DFT results

At the LDA level, a Ge-for-Zn substitution in wurtzite zinc monoselenide (substituted fraction x = 1/18) (remark: doubtful: it includes the strain energy of another functional's geometry) shows a ΔE$_{sub}$ of 1.9 eV.
According to PET-OMat-S (machine-learned potential), a neutral Nb-on-Ag antisite in AgCo$_{4}$Nb (F-43m, #216) (24-atom supercell, referenced to the pure elements) has a defect formation enthalpy ΔH$_{f}$ of -0.8 eV.
At the LDA level, a (1 1 0)-oriented CuRh$_{5}$ surface (P4/mmm, #123) (5.7 Å slab) shows a density of states within about 0.2 eV of the Fermi energy of 1.800 states/eV per atom.
According to LDA, nickel bismuthide (Cmcm, #63) has a density of states within about 0.2 eV of the Fermi energy of 0.616 states/eV per atom and an average Fermi velocity of 5.388 10⁵ m/s.